DFT results

| Crystal | Space group | Case | Theory | Remark | Computed band gap [eV] |
|---|---|---|---|---|---|
| Ga2AlAs3 | I-4m2 | at a pressure of 1.5 GPa | GGA-PBEsol | - | 1.0 |
| KLuSe2 | P-3m1 | (10-10) biaxial strain, ε_∥ = +2%, ε_⊥ = 0 | GGA-PBEsol | - | 1.9 |
| Ca2Sn3O8 | C2/m | -2% [010] uniaxial strain | optB88-vdW | - | 2.4 |
| Yb4Sb2O | I4/mmm | - | PBEsol+SOC | 4f levels left out | 0.2 |
| MgZnHfTiN4 | P2/m | -1.2% biaxial strain in the (001) plane | AM05+U+SOC | - | 0.7 |
| AgTl2AlF6 | Fm-3m | - | HLE16 | - | 6.0 |
| Sc3InN4 | I4/mmm | at a pressure of 1.5 GPa | HSE | - | 1.6 |
| Ba2CaSeO6 | Fm-3m | - | evGW0@PBEsol | - | 4.8 |